Calculated properties

| crystal | space group | theory | remark | Hg$_2$Br$_3$I–Hg$_2$Cl$_3$I mixing energy (Pmm2 endmembers as reference) [meV per atom] |
|---|---|---|---|---|
| Hg4Br5ClI2 | Fmm2 | r2SCAN+D4 | doubtful: it includes the strain energy of another functional's geometry | 1.082 |